1. ordered Mg$_{0.25}$Hg$_{0.75}$S (I-42m, #121): WC ΔH$_f$ -0.5 eV/atom
2. Sc$_4$S (R-3m, #166), under 1 GPa pressure: MS1 atomic volume 23 Å^3/atom
3. LaScS$_2$ (R-3m, #166), using the LaYS$_2$ cell parameters: SOGGA density of electronic states g(E) within roughly 0.2 eV on either side of the Fermi level 0.604 states/eV per atom, average electron speed at the Fermi level 5.177 10⁵ m/s, orientationally averaged unscreened plasma frequency 4.929 eV, bare in-plane plasma frequency ω$_p$,ab 4.691 eV, bare c-axis plasma frequency ω$_p$,c 5.375 eV, ⟨ρλ⟩ (orientational average) 13.43 10⁻¹⁶ Ω m²
4. In$_5$NP$_3$As (Imm2, #44), -2% axial strain in the [100] direction: r2SCAN longest N–neighbour distance in the first coordination sphere 2.285 angstrom, average Poisson strain 0.605 %
5. Zn4IrCu (I4/mmm): BEEF-vdW (remark: without LO-TO splitting) top zone-centre optical mode 255 1/cm
6. WPt$_4$Pd (Pmmm, #47): LDA calculated E$_{gap}$ 0.0 eV
7. Sn$_2$PbC (I-42d, #122): PBEsol C$_{33}$ 75.97 GPa, C$_{44}$ 42.37 GPa, maximum phonon frequency at Γ (simulation cell) 494.1 1/cm, VRH Poisson's ratio 0.308, polycrystalline longitudinal sound velocity 3.609 km s⁻¹, polycrystalline transverse sound velocity 1.899 km s⁻¹
8. TaTiRh$_4$Al$_6$ (I4/mmm, #139): HSEsol calculated E$_{gap}$ 0.0 eV
9. WC-type ZrS, (10-10) biaxial strain, ε = +2%: HISS softest optical mode frequency at q = 0 (negative if unstable) 303.9 1/cm
10. La$_2$Rh$_4$Zn$_5$In (Cmmm, #65): PBEsol K$_0$ 120 GPa
11. ordered PtS$_{0.5}$Se$_{0.5}$ (P-4m2, #115): r2SCAN (remark: without LO-TO splitting) top zone-centre optical mode 426 1/cm
12. cubic Ca$_2$Sn (Fm-3m, #225), -2% axial strain in the [001] direction: PBEsol on HSE06 bands+SOC μ$_n$ (directional avg., T = 300 K) 147.5 cm²/(V s), electron mobility along the stress direction at 300 K 162.3 cm²/(V s), electron mobility μ$_e$ at 300 K averaged over directions normal to the stress axis 140.1 cm²/(V s), hole mobility μ$_h$ at 300 K (averaged over directions) 12.51 cm²/(V s), hole mobility parallel to the applied stress at 300 K 17.56 cm²/(V s), μ$_p$ (⊥ stress, avg., 300 K) 9.980 cm²/(V s)